Crystal, Symmetry, System, Functional, Remark, Result
molybdenum monophosphide (MoP), P-6m2, "unsupported 3.98-nm-thick nanosheet with (0001) faces, made, 25-atomic-layer slab, Mo termination on both surfaces, 300 K, current ∥ [11-20]", PBEsol + non-self-consistent spin-orbit coupling on rescaled r2SCAN geometries, not checked against measurements, ballistic conductance per width (Fermi level shifted by -0.2 eV) 30.2 G₀/nm; ballistic conductance per width (Fermi level shifted by -0.1 eV) 31.3 G₀/nm; ballistic conductance per width (Fermi level shifted by +0.1 eV) 29.4 G₀/nm; ballistic conductance per width (Fermi level shifted by +0.2 eV) 28.7 G₀/nm
bilayer of α-In2Se3 (fourfold side up) on α-In2Se3 (fourfold side down) in AbBcA AcBbA stacking, -, "biaxially strained by +4%, stacking written from the bottom layer up, anion sites capitalized", LDA, "not checked against measurements; rough, as the gap is nearly or fully closed", energy relative to AbBcA BaCcB stacking 137.42 meV per unit cell; interlayer spacing between the facing atomic planes 3.737 Å
Be-Si co-doped wurtzite GaN with 16.7% Be and 16.7% Si on the cation sites, -, "stress-free, Ga32Be8Si8N48 SQS supercell, one configuration, monodomain", HSE06, not checked against measurements, elastic constant C11 367 GPa; elastic constant C12 120 GPa; elastic constant C13 95 GPa; elastic constant C33 408 GPa; elastic constant C44 110 GPa
uncovered GaN (10-10) crystal face, -, "etch step *NH + HBr(g) → Br (on 1 Ga) + *NH-H (HBr splitting its H-Br bond; once the site has reacted with 1 HBr), 0.99 nm² surface cell", r2SCAN+rVV10, -, calculated gap of the thin slab with its surface states (before the step) 1.99 eV; calculated gap of the thin slab with its surface states (at the transition state) 1.87 eV; calculated gap of the thin slab with its surface states (with the products adsorbed) 2.04 eV
columbium carbide (NbC), Fm-3m, coherent (111) twin boundary with cations at the boundary plane, r²SCAN, rough, expansion normal to the fault 0.04 Å
oxidative addition of NH3 to Rh(acac)(CO) to form RhH(acac)(NH2)(CO) in the gas phase, -, acac: acetylacetonate, transition-state theory with Eckart tunneling on ωB97M-V//ωB97X-D3(BJ), this method missed its lab check on rates; may be far slower at low pressure; the pair may be trapped as a complex, "log10 of the rate constant in cm³ molecule⁻¹ s⁻¹ (100 °C, high-pressure limit) -14.5; log10 of the rate constant in cm³ molecule⁻¹ s⁻¹ (200 °C, high-pressure limit) -14.3; log10 of the rate constant in cm³ molecule⁻¹ s⁻¹ (300 °C, high-pressure limit) -14.2; log10 of the rate constant in cm³ molecule⁻¹ s⁻¹ (400 °C, high-pressure limit) -14.0"
"Re–Bi pair (neutral atoms, isolated)", -, "lowest potential curve found, separated-atom asymptote set to zero", scalar-relativistic LDA, "not checked against measurements; lacks spin-orbit coupling, which matters here", interaction energy (1.2 Å apart) 150.1 eV; interaction energy (1.3 Å apart) 97.87 eV; interaction energy (1.4 Å apart) 64.02 eV; interaction energy (1.5 Å apart) 42.03 eV; interaction energy (1.6 Å apart) 26.67 eV; interaction energy (1.8 Å apart) 8.569 eV
gaseous ScOCl, -, name: chlorooxoscandium, ωB97X-D3(BJ), -, zero-point energy 0.096 eV
ionizing collision of an electron with a free SnF molecule yielding Sn + F⁺ + 2e, -, -, B2GP-PLYP-D3(BJ)//ωB97X-D3(BJ), not checked against measurements; an atom's spin-orbit lowering may be too small, thermochemical threshold energy at 0 K 22.27 eV
gas-phase dissociative electron attachment e⁻ + IrCp(C2Me2)(CO) → IrCp(CO)⁻ + MeC≡CMe, -, C2Me2: 2-butyne, B2GP-PLYP-D3(BJ)//ωB97X-D3(BJ), not checked against measurements, thermochemical threshold energy at 0 K 1.00 eV
diamond cubic Si, Fd-3m, "vanadium (V, which isn't a vacancy) on Si's site, charge -1, spin 1, about Td symmetry, nucleus: Si with 4 Si at 2.35 to 2.36 Å, 5.95 Å from the atom with the most spin, mean of 12 alike", DD-PBE0 on HSE06 geometries, the isotropic part lacks core polarization, isotropic ²⁹Si hyperfine coupling a 1.65 MHz; axial ²⁹Si hyperfine coupling b (A∥ = a + 2b) 0.12 MHz
F atom loss from gaseous TaOF to form TaO, -, -, B2GP-PLYP-D3(BJ)//ωB97X-D3(BJ), not checked against measurements, bond dissociation energy at 0 K 5.83 eV
tetragonal perovskite lead(II) titanate, -, "H_O center, lattice site of multiplicity 1 and Wyckoff letter b, bonded to 1 Ti, bond lengths averaging 1.76 Å", HSE06, this method missed its lab check on levels, zero phonon line (hole capture at charge 0) 2.33 eV; relaxation energy (hole capture at charge 0) 0.95 eV; mean phonon energy (hole capture at charge 0) 93 meV; lower bound on the Huang Rhys factor (hole capture at charge 0) 10.2; classical barrier to nonradiative capture (hole capture at charge 0) 0.50 eV; emission peak if radiative (hole capture at charge 0) 1.38 eV
85° (1 -1 0 1)/(-5 6 -1 -7) asymmetric GB in hcp Ru, -, -, LAK + Landauer transport, the same calculation in r2SCAN missed its lab check, specific resistance 0.640 fΩ m²; mean electron reflection probability (incident from the (1 -1 0 1) grain) 50.9 %; mean electron reflection probability (incident from the (-5 6 -1 -7) grain) 51.9 %; Landauer conductance per area 0.8031 ×10¹⁵ S/m²
antiparallel bilayer of GaSe-type AlTe on InSe sliding from AbbA BaaB to AbbA CbbC stacking, -, "stacking sequence read from the bottom up, capital letters denote anions, lattice-matched by strain", r2SCAN+rVV10, not checked against measurements, lattice constant 4.042 Å; biaxial strain of the InSe layer 0.93 %; biaxial strain of the GaSe-type AlTe layer -0.86 %; change in the electrostatic potential step (vacuum above minus below) 4.3 mV; switchable 2D polarization (half the magnitude of the change in the vertical dipole per area) 0.019 pC/m; interlayer binding energy (in AbbA BaaB stacking) 14.41 meV/Å²
α-quartz silicon(IV) oxide, -, "Pb_Si center, most stable geometry for each charge state", HSE06, a doubtful state; not checked against measurements, "relaxation volume (charge -2, Fermi level at the valence band top) 29.4 Å³; relaxation volume (charge -2, Fermi level at the conduction band bottom) -4.3 Å³; slope of the formation energy with tensile biaxial strain in the (001) plane (charge -2, Fermi level at the valence band top) -156 meV/%; slope of the formation energy with tensile strain under uniaxial stress along [100] (charge -2, Fermi level at the valence band top, minimum over orientations) -112 meV/%; slope of the formation energy with tensile strain under uniaxial stress along [100] (charge -2, Fermi level at the valence band top, maximum over orientations) -23 meV/%"
polar orthorhombic HfO2 containing Si on 3.12% of cation sites and uncompensated V_O on 3.12% of O sites, -, "σ = 0, single SQS configuration, Hf31SiO62", GGA-PBEsol, not checked against measurements, mean static permittivity (at fixed strain) 22.7; mean optical permittivity 5.57; static permittivity along the long axis a (at fixed strain) 20.3; static permittivity along b (at fixed strain) 25.0; static permittivity along the polar axis c (at fixed strain) 22.9
gaseous RhHF2, -, name: difluorohydridorhodium, ωB97X-D3(BJ), -, highest Hirshfeld spin population on one F atom 0.19
calcium-doped tetragonal HfO2 (space group P42/nmc) with Ca on 9.38% of its cation sites and compensating vacancies on 4.69% of its O sites, -, "σ = 0, single SQS configuration, Hf29Ca3O61", r2SCAN+rVV10, "the tetragonal cell is distorted, and is tetragonal only on average; nearer to cubic than to tetragonal", density 9.808 g/cm³
O vacancy near the interface in HfO2/SiO2/Si(001), -, "SiO2 side of interface 1 between the upper Si(001) surface and amorphous SiO2, depth 0.1 Å, site coordinated to 2 Si", HSE06, one site in one model; one charge is only metastable; this method missed its lab check; includes rebonding, mass-weighted displacement ΔQ between the charge states (0/-2) 9.6 amu^½ Å
LaScO3 (perovskite), -, "(001)-oriented film under +2% biaxial strain, space group P21/m, pseudocubic setting with a ≤ b", GGA-PBEsol, the same calculation in r2SCAN+rVV10 missed its lab check; r2SCAN+rVV10 missed a lab check of how strain shifts anatase's soft mode, soft-mode frequency along a 147 cm-1; soft-mode frequency along b 122 cm-1; soft-mode frequency along c 147 cm-1; soft-mode share of the ionic permittivity along a 0.40; soft-mode share of the ionic permittivity along b 0.57; soft-mode share of the ionic permittivity along c 0.19
"loss of one H atom from adsorbed CH2OH to the surface, forming CHOH* and H*, on Al-terminated RuAl(100)", -, -, rev-vdW-DF2, not checked against measurements, reaction energy (each species adsorbed separately) 1.11 eV
"acidic Si–O hydrolysis (cluster: SiF3-OSi(OH)F2, model for: SiO2, etchant: aq. H3O⁺)", -, "3 additional explicit water molecules, 1 M etchant, associative mechanism", PBE0-D3(BJ)/SMD//B3LYP-D4, "this method missed its lab check; probably too high, as the hydronium must stay beside the bond", "Gibbs energy barrier at 25 °C (largest rise from the reactants or any minimum reached first) 70.6 kJ/mol; log10 of the Eyring rate per bond in s⁻¹ (25 °C, 1 mol/L of etchant) 0.4"
amorphous InGaZnO_x (In/Ga/Zn molar ratio 5/1/3), -, "Zn atom (bonded to 4 O; 2.75 Å from the defect) at an O vacancy holding one H (charge -1; as H on metal; the missing O was bonded to 1 Ga and 2 Zn; nearest metals Zn at 2.0 Å, Zn at 2.0 Å, Ga at 2.1 Å, In at 2.6 Å and Ga at 3.3 Å)", HSE06 on r2SCAN geometries, "such values missed their lab check; a learned potential made the glass; metals trap two of the electrons, and in HSE06 such forms are almost never as stable as charge +1", quadrupole coupling C_Q of ⁶⁷Zn 39.4 MHz